Calculated properties

- GdSnN [P4/nmm]: HSE06 hybrid DFT near-Fermi-level density of states (DOS, window half-width ≈ 0.2 eV) 0.369 states/eV per atom, spin polarisation near the Fermi level 40.11 %, highest spin magnetic moment among all atomic sites 6.931 μ_B
- FeB-type hafnium monosilicide [Pnma], applied [010]–[100] shear of +2.25%: optPBE-vdW near-Fermi-level density of states (DOS, window half-width ≈ 0.2 eV) 0.228 states/eV per atom, strain energy per atom 3.820 meV/atom, shear stress 3.145 GPa